Computed values

InGaSeTe, bismuth-on-selenium substitution (Bi_Se) in a sheet, 1 in 9 by DFT (LDA) (remark: doubtful) => WF 5.67 eV
BaCu2Al (space group P63/mmc), (10-10) surface, 3.7 Å film by DFT-HSE06 (remark: doubtful) => WF 3.45 eV
(010)-oriented Li2PtO3 surface (space group C2/m, monoclinic), 13.5 Å film by DFT-PBEsol => WF 5.24 eV
(110)-oriented Hf2RhZn surface (space group P4/mmm, tetragonal), 4.6 Å film by DFT-PBEsol => WF 4.27 eV
(10-10)-oriented TiTaAl surface (space group P6_3/mmc, hexagonal), 11.8 Å film by r²SCAN+rVV10 => WF 4.00 eV
(010)-oriented NbO2 surface (space group P-1, triclinic), 8.6 Å film by vdW-DF2 => WF 4.99 eV
Ni4CuSe8 (space group F-43m), (001) surface, 4.9 Å film by DFT-PBEsol => WF 5.21 eV
(010)-oriented YAu6Al surface (space group C2/m, monoclinic), 10.8 Å film by SG4 => WF 4.35 eV
TiTa6W5 (space group Immm), (001) surface, 20.5 Å film by DFT-HSE06 => WF 4.96 eV
CaYIr (space group F-43m), (110) surface, 16.6 Å film by DFT-PBEsol => WF 3.08 eV
(110)-oriented ordered Hf0.8Zr0.2C surface (space group I4/m, tetragonal), 20.7 Å film by DFT-r2SCAN => WF 3.80 eV
NbW2Mo2S10, neutral vacancy on the sulfur sublattice (V_S) (next to 2 Mo and 1 W) in a sheet, 30-atom cell by DFT-PBEsol (remark: doubtful) => WF 5.76 eV
(100)-oriented CeOsSi3 surface (space group I4mm, tetragonal), 12.5 Å film by r²SCAN+rVV10 => WF 4.29 eV
(110)-oriented Ti2W2C3 surface (space group C2/m, monoclinic), 8.7 Å film by DFT-PBEsol => WF 3.41 eV
(110)-oriented B2 OsAl surface, 10.6 Å film by DFT-HSE06 => WF 4.95 eV
(0001)-oriented Ru6Pt surface (space group R-3m, rhombohedral), 15.4 Å film by r²SCAN+SOC => WF 5.07 eV
(110)-oriented Pd2Si surface (space group Fm-3m, cubic), 12.0 Å film by DFT-PBEsol => WF 4.88 eV; vs measured: Pd2Si (P-62m): work function 5.1 eV
(110)-oriented Y4HfN5 surface (space group I4/m, tetragonal), 5.3 Å film by DFT-r2SCAN => WF 2.35 eV
Zr3C2N, (10-10)-oriented slab, about 8 Å thick ({211} on the underlying cubic axes), with Si for the outermost C by DFT-r2SCAN => WF 4.38 eV
HfRhAs (space group P-62m), (10-10) surface, 17.2 Å film by DFT-HSE06 => WF 3.66 eV
(100)-oriented YRh3P surface (space group I4mm, tetragonal), 3.9 Å film by DFT-PBEsol => WF 4.25 eV
(010)-oriented Ti6CoCu5 surface (space group Cmm2, orthorhombic), 12.9 Å film by DFT-r2SCAN => WF 4.29 eV
IrRhNi2 (space group I-4m2), (100) surface, 5.4 Å film by HISS+SOC => WF 5.10 eV
(11-20)-oriented SrCaPtAl surface (space group R3m, rhombohedral), 12.9 Å film by TM => WF 3.11 eV
TaPdNiTe3 (space group P2_1/m, monoclinic), 2D sheet, 2 layers by DFT (LDA) => WF 4.68 eV
(001)-oriented Na2IrO4 surface (space group C2/m, monoclinic), 15.7 Å film by vdW-DF-cx => WF 4.15 eV
Nb4InB2P (space group P-6m2), (11-20) surface, 8.2 Å film by DFT-r2SCAN => WF 3.76 eV
(11-20)-oriented Ti4SnC2P surface (space group P-6m2, hexagonal), 7.9 Å film by BEEF-vdW => WF 4.18 eV
(010)-oriented NiSbAs surface (space group Pmn2_1, orthorhombic), 9.8 Å film by HSE03+SOC => WF 4.57 eV
Ca4Al2N, (110)-oriented slab, about 8 Å thick (on the ordered crystal's own axes), with Mg for the outermost Ca by DFT-r2SCAN => WF 3.39 eV
TiCo, (001)-oriented slab, about 8 Å thick by BEEF-vdW => WF 4.47 eV
AgCu5Zn4 (space group P4/mmm), (110) surface, 4.2 Å film by GAM (remark: doubtful: the cells may differ in a second way, such as a distortion that only some of them made, so their differences needn't come from the stated change) => WF 4.25 eV